Formula  Space group  System  Functional  Remark  Formation energy [eV/atom]
monoclinic HfZrS₂TeSe  Pm, no. 6  1 + 1 superlattice  DFT (r2SCAN)  doubtful: it includes the strain energy of another functional's geometry  -1.53
monoclinic InGa₃As₂P₂  Pm, no. 6  -  PET-OMAD-S (machine-learned potential)  -  -0.29
orthorhombic InAlPSb  Pmm2, no. 25  -  PET-MAD-S 1.6 (machine-learned potential)  -  -0.32
trigonal InGaSb₂  P3m1, no. 156  1 + 1 superlattice  PET-OMat-S (machine-learned potential)  -  -0.10